Within DFT (LDA), HfTiCu3 [P4/nmm] (remark: doubtful: it includes the strain energy of another functional's geometry) is found to have a formation energy per atom of -0.11 eV per atom.
A carbon-on-oxygen substitution in Ni2SiO4 [Fd-3m] (3.12% C) was studied in DFT-r2SCAN, where its length of lattice vector a equals 8.047 Å, its avg. dopant–NN distance equals 1.896 Å and its per-atom volume change ΔV/V0 equals 0.209 %.
PbGe2Se3 [Cmcm] was studied in HSE12s, where its volume per atom equals 24.9 Å3/atom.
Within DFT-HSE06, a neutral tellurium-on-selenium antisite in MnCd4Se4Te [I-4] (30-atom cell) is found to have a computed maximum gap around the Fermi energy of 1.456 eV, a computed energy separation between the highest filled and lowest empty states of 1.456 eV, a net spin magnetisation per cell of 15 Bohr magnetons and a maximum spin magnetic moment on a single atom of 4.558 Bohr magnetons.
The (101) surface of AuAg5 [P4/mmm] (11.2 Å film) was studied in SCAN+rVV10 (remark: doubtful), where its electronic density of states near the Fermi level (within about 0.2 eV) equals 0.250 states/eV per atom.
Mo6W5Ta [Immm] was studied in DFT-PBEsol, where its bulk elastic modulus equals 293 GPa.
Within HISS, the (001) surface of CaZnO2 [Pnma] (10.7 Å film) is found to have an ionization energy of 7.53 eV.
Within DFT-r2SCAN, Cr6AlGe [Pm-3] is found to have an electronic density of states near the Fermi level (within about 0.4 eV) of 0.676 states/eV per atom.
W2InLiO8 [C2/c] was studied in DD-r2SCANH, where its computed maximum gap around the Fermi energy equals 5.654 eV and its computed energy separation between the highest filled and lowest empty states equals 5.654 eV.
Within DFT-r2SCAN, PdPtCo3 [R3m] is found to have an electronic density of states near the Fermi level (within about 0.4 eV) of 0.907 states/eV per atom, a DOS spin polarization near EF of -68.00 % and a maximum spin magnetic moment on a single atom of 2.112 Bohr magnetons.
The neutral manganese vacancy in Mn3Nb2Ge [R-3m] (24-atom cell) was studied in revTPSS, where its electronic density of states near the Fermi level (within about 0.4 eV) equals 1.053 states/eV per atom, its DOS spin polarization near EF equals 19.62 % and its maximum spin magnetic moment on a single atom equals 2.013 Bohr magnetons.
Cd3K3OCl8 [P1] (middle pair) was studied in DFT-HSE06 (remark: doubtful), where its computed maximum gap around the Fermi energy equals 2.705 eV.
the AlAgCo2(11-20) surface [P-6m2] (4.0 Å film) was studied in DFT-r2SCAN, where its work function equals 4.36 eV.
Within DFT-r2SCAN, a rhodium-on-copper substitution in wurtzite-stannite CdCu2SiS4 (1 in 8) is found to have a net spin magnetisation per cell of 2 Bohr magnetons and a maximum spin magnetic moment on a single atom of 1.229 Bohr magnetons.
TiZrTe3 [P-1] was studied in MS1, where its electronic density of states near the Fermi level (within about 0.4 eV) equals 0.593 states/eV per atom.
Within r2SCAN+D3(BJ), an iodine-on-selenium substitution in V2Se [P4/nmm] (1 in 8) is found to have an electronic density of states near the Fermi level (within about 0.4 eV) of 0.767 states/eV per atom.
Within PET-OMat-S (machine-learned potential), the Ge4Si(1 0 0) surface [C2/m] (11.5 Å film, hydrogen-capped) is found to have a surface energy γ relative to the bulk crystal and gas-phase H2 of 0.353 J/m².
the Zn2MgSe2Te(0 1 0) surface [Cm] (6.2 Å film) was studied in MS0 (remark: doubtful: it includes the strain energy of another functional's geometry), where its surface energy σ equals 0.41 J/m².
Within DFT-PBEsol, TaNb3Mo4 [P2/m] is found to have a computed E_gap of 0.00 eV.
In substituting for Al (3-fold site) in Ba3Al5 [P63/mmc] (1 in 20) was studied in DFT-HSE06, where its electronic density of states near the Fermi level (within about 0.4 eV) equals 0.354 states/eV per atom.
Within DFT-r2SCAN, the CrRb2Cl4(1 0 0) surface [I4/mmm] (12.4 Å film) is found to have a work function of 3.50 eV.
Within vdW-DF, a sulfur-on-nitrogen substitution (next to 2 Hf, 2 Ti and 2 Zr) in TiZr2HfN2 [Amm2] (1 in 8) (remark: doubtful: it includes the strain energy of another functional's geometry) is found to have a substitution energy E_sub of 1.38 eV.
A neutral nickel-on-aluminum antisite (site 4 of 7) in Al7Ni3CoRh3 [P1] (28-atom cell) was studied in DFT-PBEsol, where its electronic density of states near the Fermi level (within about 0.4 eV) equals 0.547 states/eV per atom.
Within DFT-r2SCAN, a platinum-on-indium substitution (site 1 of 2) in SnInSb [R3m] (1 in 8) is found to have a substitution energy E_sub of -0.22 eV.
Within DFT-PBEsol, CuUCsS3 [Cmcm] is found to have an electronic density of states near the Fermi level (within about 0.4 eV) of 0.960 states/eV per atom, a DOS spin polarization near EF of 96.86 % and a maximum spin magnetic moment on a single atom of 1.763 Bohr magnetons.
A (010) slab of Ga3PAs2 (about 10 Å thick ({10-10} on the underlying hexagonal axes)) was studied in HSEsol, where its computed smallest direct gap equals 1.785 eV.
Within DFT-r2SCAN, neutral interstitial barium in IrScBaO6 [P312] (27-atom cell) is found to have a greatest distance moved by any host atom of 0.449 Å.
Within DFT-HSE06, the neutral hafnium vacancy (site 1 of 4) in TiNb2Hf4C7 [Imm2] (28-atom cell) is found to have an electronic density of states near the Fermi level (within about 0.4 eV) of 0.174 states/eV per atom.
N substituting for O (site 1 of 2) in La3YO6 [R-3] (1 in 24) was studied in r2SCAN+D3(BJ), where its substitution energy E_sub equals 5.61 eV.
Within DFT-PBEsol, Al3Ti5 [Fmmm] is found to have a volume per atom of 16.0 Å3/atom.
A lithium-on-silver substitution in ZnAgNiLa2 [P2_1/m] (25% Li) was studied in DFT-r2SCAN, where its length of lattice vector a equals 7.364 Å, its unit-cell parameter b equals 4.578 Å, its c equals 7.621 Å, its average distance from the dopant site to its 3 nearest neighbors equals 2.688 Å and its per-atom volume change ΔV/V0 equals 0.720 %.
Within DFT-r2SCAN, the Cr2V(0 0 1) surface [I4/mmm] (17.2 Å film) (remark: doubtful) is found to have a work function of 3.70 eV.